Co (cobalt metal) (space group Fm-3m), Ru_Co-O_i pair, 108-site cell, pair distance 3.97 Å, 1 common host neighbour, O with 6 Co neighbours, moments parallel; r2SCAN; shortest O-Co interatomic distance 1.92 angstrom